First-principles data

compound; symmetry; case; method; remark; result
amorphous Ta2O5 with 4.7 OH per nm²; -; "H2 adsorbed on a full inhibitor layer of acetic acid (bound by AcOH + OH* → C2H3O2* + H2O; 3.9 per nm²), 1.27 nm² cell"; transition-state theory on ωB97M-V//r2SCAN+rVV10; "r2SCAN+rVV10 missed its lab check on layers' densities and losses; one patch of a glass that a learned potential made; the reference surface relaxed to a lower form; the slab has a lower form"; "Arrhenius parameter Ea of molecular desorption at 250 °C 0.01 eV; log10 of the molecular desorption rate constant in s⁻¹ at 150 °C 12.7; log10 of the molecular desorption rate constant in s⁻¹ at 250 °C 12.7; log10 of the molecular desorption rate constant in s⁻¹ at 350 °C 12.7; log10 of the molecular desorption rate constant in s⁻¹ at 450 °C 12.7"
HfZrO4; P-1; B on O's site, an ordered alloy, on the 2i site with 1 Hf + 2 Zr + 1 O neighbours at a mean 2.20 Å, with the pure elements as reservoirs; r2SCAN with HSE06 band edges; "an unsure finite-size correction; not checked against measurements"; "formation energy with the Fermi level at midgap 4.70 eV; q minimizing the formation energy E_f(q) at EF = Eg/2 above the VBM 5 e"
rutile SnO2; P42/mnm; N on O's site next to Sb on Sn's site, charge 0; r²SCAN; such values missed their lab check; "defect-induced change in the 1s binding energy of one oxygen atom 2.1 Å from the center of the defect (initial-state model, relative to the perfect crystal) 0.10 eV; initial-state O 1s core-level binding-energy shift relative to the perfect crystal, averaged over 2 atoms 2.3 Å from the defect center 0.23 eV; defect-induced change in the 1s binding energy of one oxygen atom 2.4 Å from the center of the defect (initial-state model, relative to the perfect crystal) 0.37 eV; defect-induced change in the 1s binding energy of one oxygen atom 3.0 Å from the center of the defect (initial-state model, relative to the perfect crystal) 0.41 eV; initial-state O 1s core-level binding-energy shift relative to the perfect crystal, averaged over 2 atoms 3.2 Å from the defect center -0.14 eV; initial-state O 1s core-level binding-energy shift relative to the perfect crystal, averaged over 2 atoms 3.3 Å from the defect center -0.09 eV"
Cu-site Au in amorphous Cu50Ta50; -; site-averaged; PBEsol on r2SCAN geometries; "the same calculation in r2SCAN missed its lab check; a learned potential made the glass; only 2 sites gave a value; sites were chosen for an easy hop of the host's atom"; vacancy-mechanism activation energy referenced to Cu self-diffusion, ΔEm − Eb with Eb positive for attraction -0.27 eV